DFT results

Calculations on H-decorated O vacancy near the interface of amorphous SiO2 on amorphous InGaZnO4 (interface model 2) (3.2 Å into the a-InGaZnO4 from interface 1) with hybrid DFT (HSE06) (remark: one site in one model; the passivant doesn't stay bonded at the defect; includes a wider rearrangement of the stack; an unsure charge correction; not checked against measurements) yield an Eb (positive if bound) vs. interstitial H 5.0 Å into amorphous InGaZnO4, EF at the conduction band minimum of amorphous InGaZnO4 of 0.97 eV.